Calculated properties

Y2Cu(SO4)2(TeO3)2 (P-1)
functional: r²SCAN+U
rigidity modulus: 35 GPa
Young's modulus: 88 GPa

HgZn5Se3S3 (Pmm2)
functional: r2SCAN meta-GGA
formation enthalpy: -0.79 eV per atom

Ga2Ge2Se (I41/amd, no. 141)
functional: r2SCAN meta-GGA
net magnetic moment μ: 0.00 Bohr magnetons per atom

Sb2TeSe2 (Pnma, no. 62), temperature: 600, carriers: electrons, doping: 19
functional: AMSET, without screening, in r²SCAN with spin-orbit coupling
μe (AMSET, 600 K): 15 cm² V⁻¹ s⁻¹
Seebeck coefficient calculated with AMSET at 600 K and an electron concentration of 10¹⁹ cm⁻³: -416 uV/K
maximum n-type power factor at 600 K (AMSET): 11.9 μW/(cm K²)

Cu2Ta4O11 (C2/c), compare: mixture
functional: RPBE
V_RPBE: 12.87 Å³ per atom
RPBE formation energy: -2.211 eV per atom

copper manganese tantalum sulfide (Cu6MnTaS8) (P-4m2, no. 115)
functional: r2SCAN meta-GGA
Λ50 at 300 K (phonon BTE, r2SCAN): 79.0 nm
fractional four-phonon contribution to the inverse lifetime of heat-carrying phonons at 300 K from Boltzmann transport theory at the r2SCAN level: 14.5 %

Mg2Fe3Si3N8 (P1, no. 1)
functional: r2SCAN meta-GGA
formation enthalpy: -0.85 eV per atom

TiTaO4 (Cmm2), (010) surface
functional: r2SCAN meta-GGA
vacuum work function: 4.18 eV